Computed values

Crystal & Symmetry & Theory & Bulk modulus [GPa] \\
\hline
HfNbMnFe & P4mm & DFT (r2SCAN) & 186 \\
ThP7 & P212121 & DFT (r2SCAN) & 86 \\
Sc6N2S & C2/m & DFT (r2SCAN) & 87 \\
BaNiSi3 & Cmcm & DFT (r2SCAN) & 79 \\
RbScPuBr6 & P-31c & r²SCAN+rVV10 & 14 \\
Y2NiRhAl4 & Amm2 & DFT (r2SCAN) & 97 \\
SrPtP2O7 & Imma & DFT (r2SCAN) & 72 \\
ZnCo(PO4)(OH) & P-1 & r²SCAN+U & 59 \\
Ag7PS6 & P213 & DFT (r2SCAN) & 49 \\
BaCu3P3 & Pm-3n & DFT (r2SCAN) & 87 \\
C6H4CuN4O2 & P21/c & r²SCAN+rVV10 & 22 \\
Ca2Pd2Al3 & C2/m & DFT (r2SCAN) & 69 \\
PdAgAl2 & P4/mmm & DFT (r2SCAN) & 137 \\
Ba4PbS5 & I4 & r²SCAN+rVV10 & 45 \\
SrMg6Zn4 & P-6m2 & DFT (r2SCAN) & 45 \\
La3Ni2Sn3 & Cmcm & DFT (r2SCAN) & 70 \\
Hf2NiSb & P21/m & DFT (r2SCAN) & 135 \\
Sr2PtCu3Ga4 & P-4m2 & DFT (r2SCAN) & 74 \\
ordered NiGa0.75Al0.25 & P4/mmm & DFT (r2SCAN) & 178 \\
Mn3CoP2 & Pmc21 & DFT (r2SCAN) & 167 \\
Tl2ZnI4 & P21 & r²SCAN+rVV10 & 15 \\
SrNi(PO4)2 & C2/m & r²SCAN+U & 85 \\
C3H18ClLaNO13P3 & Cc & r²SCAN+rVV10 & 30 \\
LaNiSiN & P4/nmm & DFT (r2SCAN) & 148 \\